First-principles data

Calculations on zinc-blende MgSe with PET-MAD-S 1.6 (machine-learned potential) (remark: without LO-TO splitting) yield a highest optical phonon frequency at Γ of 274 cm⁻¹. With PBEsol, we obtain for intermetallic HfSn₂ in Cmcm (-1.5% equibiaxial strain in (001)) (remark: without LO-TO splitting) a highest optical phonon frequency at Γ of 178 cm⁻¹. With optB88-vdW, we obtain for Ge2BO3Br in P321 a direction-averaged hole mass mh (harmonic mean) of 1.208 m₀. Calculations on Ca2SnTe3 in P-3m1 with MACE-MPA-0 (machine-learned potential) yield an E_form of -1.2 eV per atom. Calculations on potassium calcium lead bromide (K₂CaPbBr₆) in R3 with r2SCAN (remark: without LO-TO splitting) yield a highest optical phonon frequency at Γ of 181 cm⁻¹. Calculations on cesium palladium telluride (Cs₂PdTe₂) in Immm with r2SCAN yield a mass per unit volume of 5.337 g/cc, a mean nearest-neighbour (NN) spacing of 3.145 angstrom, a cell length a of 4.096 angstrom, a b lattice parameter of 8.430 angstrom, a c-axis length of 11.31 angstrom and a ⟨d⟩ from the Te site to its 2 NNs of 2.678 angstrom. Calculations on OsSi₄P₄ in P1 with HSE06 yield a computed Eg of 2.1 eV. Calculations on HfZrCN in P4/mmm with PET-OMAD-S (machine-learned potential) (remark: without LO-TO splitting) yield a highest optical phonon frequency at Γ of 571 cm⁻¹. With r2SCAN, we obtain for SnSr₆GeO₂ in Fm3̄m a highest phonon frequency at q = 0 for the cell used in the calculation of 344.7 cm⁻¹. Calculations on intermetallic CuSnBi in F4̄3m with PBEsol yield an E_form of 0.1 eV per atom. With HSE06, we obtain for Mn₄MgSe₂Te₃ in I4̄m2 a computed Eg of 1.7 eV. Calculations on Cd3Hg2Zn3S8 in P3m1 with r2SCAN yield an electron effective mass of 0.14 m₀.